Within r2SCAN+rVV10, the band of the Ge-H stretch of GeH3 bonded to Si (one mode per cell) at the reacting site after the step GeH4(g) → GeH3* + H* (at the two atoms of one dimer (bare Si and bare Si)) on clean Si0.25Ge0.75(001)-2×1 (2.5 nm² cell) (remark: the product may have lower forms) is found to have an average length of the bonds undergoing the stretching vibration of 1.530 Å and a bond-projected interatomic force constant in Cartesian coordinates of 15.6 eV/Å².
the first transition state in the aqueous cleavage of the Y-O bond of Y(OH)F(H2O)-OY(OH)2(H2O) (a cluster model of Y2O3) by HF with H3O⁺ (3 further explicit waters, etchant at 1 mol/L, its parts already together, a path on which the metal first binds the new group; at this point: Y-F forms) was studied in B3LYP-D4/C-PCM, where its r(Y–O_leaving) equals 2.227 Å, its imaginary frequency magnitude equals 99 cm-1, its d(Y–F) of the forming bond equals 3.095 Å and its entering group–reaction centre–leaving group angle equals 85 degrees.
bond scission in a free Al(NCO)2 molecule to form Al(NCO) and NCO was studied in ωB97M-V//ωB97X-D3(BJ) (remark: not checked against measurements), where its bond dissociation energy D_0 equals 3.02 eV.
Within RPBE//rev-vdW-DF2, the reaction Rh(C2H4)2(Cp)* + H* → Rh(C2H4)2* + CpH* on Rh(211) (remark: only an estimate, as no saddle converged) is found to have an activation energy Ea (reference: reactants adsorbed separately) of 0.80 eV.
the gas-phase reaction Ga(NEtMe)3 → Ga(NHMe)(NEtMe)2 + C2H4 was studied in PBE0-D3(BJ) (remark: not checked against measurements), where its reaction enthalpy at 298 K equals 90.5 kJ/mol and its reaction entropy ΔSr (298 K, 1 bar) equals 177 J/(mol K).
the gas-phase ion-pair formation e⁻ + MoO2Cl(NEt2) → MoOCl(NEt2)⁺ + O⁻ + e⁻ was studied in PBE0-D3(BJ)//ωB97X-D3(BJ) (remark: not checked against measurements), where its thermochemical reaction threshold ΔE(0 K) equals 12.20 eV.
Within r2SCAN+rVV10 on rescaled r2SCAN geometries, H at a vacancy trap on the Si sublattice of Mo3Si (space group Pm-3n) (H next to 3 Mo) (remark: not checked against measurements) is found to have an interstitial H–vacancy binding energy without zero-point correction (positive = attractive) of 1.39 eV and a zero-point-corrected vacancy binding energy E_bind of interstitial H (ZPE from r2SCAN, positive when binding is favorable) of 1.50 eV.
oxygen interstitial defect in a-Ga-Zn-O, Ga/Zn = 1/5 (at a site where it rests at charge 0 as a peroxide ion, with O bonded to Zn at 1.90 Å, Zn at 1.97 Å, and O bonded to Zn at 2.07 Å, Zn at 2.08 Å) was studied in r²SCAN (remark: a learned potential made the glass; not checked against measurements, and a related check on crystals missed; the RPA puts such levels lower in energy; one site in one model), where its E_CBM - E(0/−2) equals 0.87 eV.
the gas-phase dissociative electron attachment e⁻ + Ru(EtCp)Et(CO)2 → Ru(EtCp)(CO)2⁻ + C2H5 was studied in PBE0-D3(BJ)//ωB97X-D3(BJ) (remark: not checked against measurements), where its thermochemical reaction threshold ΔE(0 K) equals 0.38 eV.
Within rev-vdW-DF2, As in place of one Mo atom 4.4 Å below the Mo(110) surface (remark: this method missed its lab check on pure metals) is found to have a substitutional impurity formation energy (μ_As set by gaseous AsH3 minus 3/2 H2, μ_Mo by bulk solid Mo) of -0.45 eV.
An O atom (bonded to 2 Ga and 1 Zn; 3.11 Å from the defect) at an O vacancy holding two H (charge +2; as one H on metal and a hydroxyl; the missing O was bonded to 2 In and 1 Zn; nearest metals In at 2.0 Å, Zn at 2.5 Å, Zn at 2.8 Å, Zn at 3.7 Å and Ga at 4.0 Å) in low-density non-crystalline InGaZnO4 (mass density 4.75 g/cm³) was studied in r²SCAN (remark: not checked against measurements; a learned potential made the glass; includes a lasting rearrangement of the glass; without the cell's charged background, about 0.2 eV higher per unit of positive charge; with the core hole its sign may differ), where its O 1s binding energy shift in the initial-state approximation, relative to the O mean in the pristine film equals -0.07 eV and its initial-state chemical shift of the O 1s XPS binding energy from the same atom's defect-free value equals 0.20 eV.
the OH adsorbate layer on the Si termination of TiSi(210) (axis convention b < c < a) (0.97 nm² cell) was studied in optB88-vdW//rev-vdW-DF2 (remark: not checked against measurements; the surface itself rearranges), where its adsorbate formation energy averaged over the layer, 16.4 nm⁻², with chemical potentials set by H2O(g) and H2(g) equals -0.97 eV.
the N impurity at a coherent Ir(111)–Ru(0001) interface (one solute atom per 0.77 nm², matched at 1:1 surface cells, rotated by 0°, Ru strained by 0.5% and 0.5%) was studied in r²SCAN (remark: this method missed its lab check; an idealized interface, with no sites tried inside the Ru; the conductor would break within itself first), where its Rice-Wang strengthening energy per solute atom (positive = strengthening, negative = embrittling), solute remaining on the Ir surface equals -2.32 eV and its change in work of separation per unit area (solute on the Ir fracture surface) equals -0.48 J/m^2.
the loss of one H atom from adsorbed SiH2Cl2 to the Si/Ti-terminated Ti5Si3(0001) surface, leaving SiHCl2* and H* was studied in optB88-vdW//rev-vdW-DF2 (remark: the same calculation in rev-vdW-DF2 missed its lab check; the saddle has no imaginary mode on a rigid slab; the program warned about an electronic state; it probably has a faster way to split), where its apparent activation energy relative to the gas-phase reactant equals -2.19 eV.
Within ωB97M-V//ωB97X-D3(BJ), electron-impact dissociative attachment of FeOCl2 gas forming FeCl2 and O⁻ (remark: not checked against measurements; unsure, as CCSD(T) disagrees) is found to have a thermochemical reaction threshold ΔE(0 K) of 0.34 eV.
gaseous AlOBr (name: bromooxoaluminium) was studied in binary-encounter-Bethe (BEB) theory on Hartree-Fock orbitals with an ωB97M-V threshold (remark: not checked against measurements), where its total electron-impact ionization cross section Q_ion(10 eV) equals 0.00339 Å², its total electron-impact ionization cross section Q_ion(12 eV) equals 0.408 Å², its total electron-impact ionization cross section Q_ion(15 eV) equals 1.47 Å², its total electron-impact ionization cross section Q_ion(20 eV) equals 3.54 Å², its total electron-impact ionization cross section Q_ion(30 eV) equals 6.06 Å² and its total electron-impact ionization cross section Q_ion(50 eV) equals 7.97 Å².
Within r2SCAN+rVV10, a single W adatom on freestanding graphene with one C vacancy, lattice expanded 6% in both in-plane directions (where it lands) is found to have a Bader charge of W of 1.41 e, a Hirshfeld spin moment of W of 1.51 μ_B, a M_tot of 2 μ_B and a minimum W–C separation of 1.95 Å.
A Mo atom (in C5MoO5; bonded to 5 C and O, and to 2 Co of the surface) of reacted Mo(CO)6 (split into C5MoO5 (on Co) and CO (on Co)) on clean Co(0001) surface (coverage 1.19 per nm²) was studied in RPBE ΔSCF on r2SCAN+rVV10 geometries (remark: not checked against measurements; other products may be lower; less sure for a transition metal in a compound), where its Mo 3d5/2 chemical shift ΔEB referenced to Mo with 6 C neighbours in hexacarbonylmolybdenum vapour after adding the work function of the surface without the adsorbate equals -2.14 eV.
gaseous Ir(EtCp)(CO) (name: carbonyl(ethylcyclopentadienyl)iridium) was studied in ωB97M-V without VV10//ωB97X-D3(BJ) (remark: a ground state's spin is unsure), where its total dipole moment equals 3.21 D.
a Ga dangling bond (backed by three N) near the interface of Al2SiO5 on GaN(0001) (0.8 Å into the GaN from interface 1, the Ga face, (0001), of GaN against Al2SiO5) was studied in r²SCAN (remark: one site in one model; shallow levels aren't counted), where its equilibrium charge state with EF = E_VBM of GaN equals 1 e and its q (EF at GaN CBM) equals 0.00 e.
Within harmonic transition-state theory on r2SCAN+rVV10//rev-vdW-DF2, I elimination from adsorbed cyclo[CH(SiI2)CHCHCHCH] to adsorbed cyclo[CH(SiI)CHCHCHCH] plus adsorbed I on the Si-terminated NiSi2(111) surface (remark: the same calculation in rev-vdW-DF2 missed its lab check on barriers) is found to have a 200 °C forward rate constant, log10(k/s⁻¹) of 6.9, a 300 °C forward rate constant, log10(k/s⁻¹) of 7.9, a 400 °C forward rate constant, log10(k/s⁻¹) of 8.7 and a log10(k_rev/s⁻¹) at 300 °C, per site at unit coverages of 7.2.
Bi incorporated on the Si sublattice in β-Si3N4 (net spin 1 μB at charge 0 and 0 μB at charge -1, in a metastable form at charge -1) was studied in HSE06 + one-dimensional multiphonon theory (remark: one charge is never the lowest (negative U); other routes probably dominate; depends on where the coupling is taken; such values missed their lab check badly, and real capture can be far faster), where its σp (direct multiphonon, 300 K, q = -1) equals 2.5e-24 cm², its σp (direct multiphonon, 150 K, q = -1) equals 1.1e-24 cm², its σp (direct multiphonon, 450 K, q = -1) equals 7.6e-24 cm², its hole capture coefficient Cp at room temperature by direct multiphonon capture, initial charge state -1 equals 2.9e-17 cm³/s and its Ea of the hole-capture cross-section σp(T) around 300 K (initial charge state q = -1) equals 0.05 eV.
SiI3CH3* → CH3* + SiI3* on TiSi2(021) (C49, Si-term., a < c < b) was studied in harmonic transition-state theory on rev-vdW-DF2 (remark: this method missed its lab check on barriers; a lower path, on which other bonds change too, may exist; only an estimate, as no saddle converged), where its 200 °C forward rate constant, log10(k/s⁻¹) equals 7.3, its 300 °C forward rate constant, log10(k/s⁻¹) equals 8.4, its 400 °C forward rate constant, log10(k/s⁻¹) equals 9.1 and its common logarithm of the reaction probability per molecule striking the surface from the gas at 300 °C equals -4.2.
Within r2SCAN with HSE06 band edges, N at an interstitial site in trigonal YOF (remark: a lower state may be missing; a further charge may be stable; the carriers may be the host's own; a charge may not be stable) is found to have a most positive stable charge state of 3 e.